{"formula": "Zn₂SnO₄ (P₄₁₂₂) doped to 1.5×10²¹ cm⁻³ with Ce on the Zn sublattice (6.25% of sites)", "case": "periodic array of neutral dopants, site beside 4 O, at the undoped r2SCAN lattice, site symmetry 2, no spin-orbit coupling", "xc": "TASK on r²SCAN geometries", "remark": "not checked against measurements", "ΔE_VBM (doped − undoped, lowest sublevel, minority spin) [eV]": -0.181, "VBM spectral weight in the lowest of its split levels (minority spin) [%]": 15, "doping-induced energy shift of the second-lowest VBM sublevel, minority spin [eV]": -0.114, "minority-spin spectral weight of the second-lowest level of the split valence band edge [%]": 19, "shift of the third-lowest sublevel of the split valence band maximum upon doping, minority-spin channel [eV]": -0.043, "spectral weight of the third-lowest level into which the valence band edge splits, minority spin [%]": 14}
{"formula": "2H-stacked MoTe₂ (P63/mmc) in which hafnium substitutes for 4.17% of the molybdenum atoms (impurity density 5.4×10²⁰ cm⁻³)", "case": "bulk layered crystal, periodic array of neutral dopants, at the undoped r2SCAN+rVV10 lattice, site symmetry mm2, no spin-orbit coupling", "xc": "TASK on r²SCAN+rVV10 geometries", "remark": "not checked against measurements; another form is close in energy, and other methods may prefer it", "ΔE_VBM (doped − undoped, lowest sublevel, minority spin) [eV]": -0.286, "VBM spectral weight in the lowest of its split levels (minority spin) [%]": 20, "doping-induced energy shift of the second-lowest VBM sublevel, minority spin [eV]": -0.134, "minority-spin spectral weight of the second-lowest level of the split valence band edge [%]": 8, "shift of the third-lowest sublevel of the split valence band maximum upon doping, minority-spin channel [eV]": 0.047, "spectral weight of the third-lowest level into which the valence band edge splits, minority spin [%]": 37}
{"formula": "S-doped 4H-SiC (P6₃mc, 3.0×10²¹ cm⁻³, 6.25% of Si sites substituted)", "case": "periodic array of neutral dopants, site beside 4 C (quasi-cubic), at the undoped r2SCAN lattice, site symmetry m, no spin-orbit coupling", "xc": "HSE06 on r²SCAN geometries", "remark": "not checked against measurements", "energy shift upon doping of the lowest component of the split valence band maximum [eV]": -0.076, "spectral weight of the lowest VBM-derived level [%]": 44, "shift caused by doping in the second lowest of the levels split from the top of the valence band [eV]": 0.151, "spectral weight of the second-lowest VBM-derived level [%]": 37}
{"formula": "P63mc GaN containing 1.2×10²¹ cm⁻³ of Sn_N substitutional defects (2.78% of N sites)", "case": "periodic array of neutral dopants, at the undoped r2SCAN lattice, no spin-orbit coupling", "xc": "TASK on r²SCAN geometries", "remark": "not checked against measurements", "ΔE_VBM (doped − undoped, lowest sublevel, maj. spin) [eV]": -0.122, "spectral weight w of the lowest-lying sublevel of the majority-spin valence-band edge [%]": 79, "doping-induced energy shift of the second-lowest VBM sublevel, majority spin [eV]": 1.752, "majority-spin spectral weight of the second-lowest VBM sublevel [%]": 11}